* amorphous HfO2 with 6.7 OH per 100 Å² of surface, reaction C8H11O3Si* + H* → C8H12O3Si at a full inhibitor layer of trimethoxy(phenyl)silane (bound by SiPh(OMe)3 + H* → SiC8H11O2* + CH4O; 2.5 per nm²), lateral cell area: 1.19 nm²: transition-state theory on optB88-vdW//r2SCAN+rVV10 (remark: r2SCAN+rVV10 missed its lab check on layers' densities and losses; an unconfirmed saddle; one patch of a glass that a learned potential made; with estimated vibrations) Arrhenius activation energy of the forward reaction at 250 °C 1.11 eV, log10 of the forward rate constant in s⁻¹ at 250 °C 2.3, log10 of the back-reaction rate constant in s⁻¹ at 250 °C 8.2